When Na3Ti14N18 (P-31m) is calculated with DFT-r2SCAN, the formation energy is -1.64 eV atom⁻¹.
We ran r2SCAN+rVV10, without spin-orbit coupling, at 300 K on BaIn2Te4 (Cccm, #66) and found that its DOS effective mass of electrons mde is 1.72 m_e and its hole DOS mass is 0.83 m_e.